formula & space group & case & functional & result \\
\hline
cesium boride CsB$_{6}$ & Pm-3m & - & r²SCAN & magnetic moment 0.0 μB per atom \\
Al$_{2}$MgN$_{4}$Si & I-42m & - & HSE & theoretical band gap 4.5 eV \\
Ge$_{3}$LiSbTe$_{5}$ & R3m & - & HSE06+D3 & theoretical band gap 0.8 eV \\
TbFeCl & R-3m & (0001) surface & r²SCAN & E$_{surf}$ 0.0 J/m2 \\